Simulation summary

At the r²SCAN+rVV10 level, I4/mcm Hf2Ge(211) on Fm-3m RbF(100) shows a d_min (film–substrate) of 2.02 Å and an interfacial dipole shift of 3.87 eV.

At the r²SCAN+rVV10 level, Ti₂C(100) [Fd3̄m]/AgInS₂(101) [I4̄2d] shows a d_min (film–substrate) of 2.26 Å and an interfacial dipole shift of -1.52 eV.